Computed values

Pt2CuZn in Fm-3m, no. 225, (110) surface plane, 8.5 Å thick film by GGA-PBEsol (remark: doubtful) → DOS within ~0.2 eV of E_F 0.398 states/eV per atom
orthorhombic TaNi3, (001) surface plane, 9.1 Å thick film by EAM (force field) → E_surf 2.7 J m-2
AgMg2 in P6_3/mmc, no. 194 by GGA-PBEsol → DOS within ~0.4 eV of E_F 0.318 states/eV per atom, max. Γ phonon freq. (computed cell) 458.8 1/cm
As in Cmce, no. 64, isolated sheet, 5 layers thick by PBE+D3(BJ) → cleavage energy 0.7 J m-2